First-principles data

B6 Co20 V3 [Fm-3m, no. 225]
functional: r2SCAN
average atomic basin volume of vanadium from Bader analysis: 9.3 Å3
average atomic basin volume of cobalt from Bader analysis: 10.4 Å3
average atomic basin volume of boron from Bader analysis: 7.4 Å3

CdCl2-type CoCl2
functional: r2SCAN+U+rVV10
average atomic basin volume of cobalt from Bader analysis: 10.4 Å3
average atomic basin volume of chlorine from Bader analysis: 26.1 Å3

B2 Cd1 F1 K1 O6 Zn2 [P-31c, no. 163]
functional: r2SCAN
average atomic basin volume of potassium from Bader analysis: 19.7 Å3
average atomic basin volume of cadmium from Bader analysis: 13.9 Å3
average atomic basin volume of zinc from Bader analysis: 10.5 Å3
average atomic basin volume of boron from Bader analysis: 1.7 Å3
average atomic basin volume of oxygen from Bader analysis: 14.8 Å3
average atomic basin volume of fluorine from Bader analysis: 16.0 Å3

Na3 Pu2 S6 Zr1 [C2/m, no. 12]
functional: r2SCAN
average atomic basin volume of sodium from Bader analysis: 9.3 Å3
average atomic basin volume of plutonium from Bader analysis: 20.7 Å3
average atomic basin volume of zirconium from Bader analysis: 13.4 Å3
average atomic basin volume of sulfur from Bader analysis: 31.4 Å3